First-principles data

DFT (r2SCAN) gives Be4IBrF6 [C2] a net magnetic moment of 0.00 μB/atom.
DFT (r2SCAN) gives K₃Si₃B₂O₁₀Cl [P2₁2₁2] a net magnetic moment of 0.00 μB/atom.
PBE0 predicts that CsTaB₂O₆ [Cm] has a net magnetic moment of 0.00 μB/atom.
DFT (r2SCAN) predicts that Lu₃YMg₂B₄ [P3̄m1] has a net magnetic moment of 0.00 μB/atom.
DFT (r2SCAN) predicts that ThGeS [P4/nmm] has a net magnetic moment of 0.00 μB/atom.
r2SCAN+rVV10 predicts that Pt₆HgIn₅ [Imm2] has a net magnetic moment of 0.00 μB/atom.
DFT (r2SCAN) gives Tl₄TiO₄ [I4₁/a] a net magnetic moment of 0.00 μB/atom.
r2SCAN+rVV10 predicts that AuSe₂ [P3̄m1] has a net magnetic moment of 0.00 μB/atom.